Computed values

SevenNet-0 (machine-learned potential) gives CuAgIn5Sn (P4mm) a volume of 23.7 Å3/atom.